Computed values

At the r2SCAN ΔSCF on r2SCAN+rVV10 geometries level, an O atom (in a molecule with no bond to the surface; bonded to C and Si; one of 3 alike) of intact adsorbed SiPh(OMe)3 on SiO2(101) (α-cristobalite, OSiMe3: 2.4 nm⁻², OH: 2.4 nm⁻²) (coverage 0.61 × 10¹⁴ cm⁻²) (remark: not checked against measurements; one of several forms of this termination) shows a core-level O 1s binding-energy shift (relative to O bonded to C and Si in gaseous SiPh(OMe)3) of -0.36 eV, an initial-state part of the O 1s shift (relative to O bonded to C and Si in gaseous SiPh(OMe)3) of 0.47 eV and a final-state (screening) part of the O 1s shift (relative to O bonded to C and Si in gaseous SiPh(OMe)3) of -0.83 eV.

At the rev-vdW-DF2 level, an ordered monolayer of the silanetriol C12H28O3Si (O-H* + R-Si(OH)3 → O-Si(OH)2R* + H2O, R = dodecyl) on hydroxylated rutile SnO2(110), with 4.7 terminal OH and 4.7 bridging OH per nm² (areal density 3.11 nm⁻², 2-molecule supercell) (remark: sensitive to the slab's thickness; the silanes aren't cross-linked) shows a number of gauche dihedrals in the tail chains of 0 per cell, an average number of bonds to the surface of 1 per molecule and an average Si–O bond length (molecule–surface) of 1.65 Å.

At the r2SCAN+rVV10 on rescaled r2SCAN geometries level, H trapped at a vacancy of Nb in niobium diboride (NbB2) (space group P6/mmm) (H coordinated by 1 B, vacancy formation energy included, H referenced to H2 gas and removed Nb to elemental Nb) (remark: not checked against measurements; the real crystal is probably full of vacancies, unlike this ideal one) shows an E_sol (no ZPE) of 2.73 eV and a solution energy E_sol with r²SCAN ZPE of 2.79 eV.

According to HSE06 (partly with r2SCAN force constants) + T-matrix and Boltzmann transport, P-site B (BP) in zinc blende aluminium phosphide (space group F-43m) (neutral charge state, spin magnetic moment 2 μ_B) (remark: the same calculation in r2SCAN missed its lab check; leaves out scattering by the defect's spin or reorientation; rough, as its electronic state depends on the k-points; rough, as an atom is too loosely held to be harmonic) has a critical defect density n_c for a 10% loss of lattice thermal conductivity (LTC) at 300 K of 2.2e+18 cm^-3 and a critical defect density n_c for a 50% loss of lattice thermal conductivity (LTC) at 300 K of 4.6e+19 cm^-3.

According to HSE06 on r2SCAN geometries, an O atom (bonded to 1 In, 1 Ga and 1 Zn at 1.83 to 2.10 Å) in non-crystalline In–Ga–Zn oxide with [In]:[Ga]:[Zn] = 2:1:1 (quenched sample no. 8, free of defects) (remark: such values missed their lab check; a learned potential made the glass) has a ¹⁷O NMR quadrupolar coupling parameter C_Q of 5.58 MHz.

At the rev-vdW-DF2 level, an ordered monolayer of C6H6O (R-OH → RO* + H*, R = phenyl, H* on a surface anion) on clean AlN(10-10) surface (areal density 2.59 nm⁻², 2-molecule supercell) (remark: this kind of calculation missed its lab check; such changes were mostly too negative) shows a change in work function after coating, taken as the vacuum-level step with band bending neglected of -0.83 eV.

According to r2SCAN+rVV10, the reaction Cl* + SiMe3* → SiMe3Cl (ligand's removal by a reducing agent's fragment; following SiMe3Cl → SiMe3* + Cl*; the grafted Si is bonded to one Rh of the surface) on bare Rh(111) (0.99 nm² cell) (remark: r2SCAN+rVV10's magnetism here may be an artefact) has a Bader partial charge of the reacting silicon atom at the transition state of 2.64 e and a Bader partial charge of the reacting chlorine atom at the transition state of -0.57 e.

At the r2SCAN ΔSCF on r2SCAN+rVV10 geometries level, a surface O atom (bonded to 2 Al; accepting an H bond from N; 2.3 Å below the adsorbate-free surface's top heavy atom) beside reacted Zr(NEtMe)4 (turned into C12H33N4Zr (with H from the slab, on O)) on amorphous Al2O3 surface at a coverage of 7.2 OH per nm² (coverage 0.45 × 10¹⁴ cm⁻²) (remark: its lab check passed, but had no case like this; one small patch, and a learned potential made the glass; the surface is metastable, as it has a lower form; other products may be lower) shows an O 1s core ionization energy (relative to the vacuum level of the surface with no adsorbate, calibrated using one experimental peak) of 535.29 eV, a binding energy offset of the oxygen 1s photoemission peak from the substrate's own peak of -0.74 eV, a ΔBE_initial(O 1s) vs. substrate peak of -0.53 eV and a final-state relaxation term in BE(O 1s) − BE(substrate O 1s) of -0.21 eV.